formula  system  theory  remark  C 1s core-level shift with respect to C bound to 3 H and N in gaseous Zr(NEtMe)4 [eV]
(0001) surface of α-quartz (SiO2) with 9.7 geminal silanol groups per nm²  C atom (in C12H33N4Zr; bonded to 3 H and N; one of 4 alike) of reacted Zr(NEtMe)4 (turned into C12H33N4Zr (with H from the slab, on O)), surface coverage 0.70 nm⁻²  PBEsol ΔSCF on r2SCAN+rVV10 geometries  not checked against measurements; other products may be lower  -0.05